{"formula": "LaAmI6", "sg": "P-3", "case": "2 + 2 superlattice", "xc": "v2-sregTM", "remark": "doubtful", "density of states within about 0.4 eV of the Fermi level [states/eV per atom]": 0.899, "spin polarisation near the Fermi level [%]": 83.87}
{"formula": "Sn2AuPdCu2", "sg": "P4/nmm", "case": "2 + 2 superlattice", "xc": "HSE03+SOC", "calculated band gap [eV]": 0.00}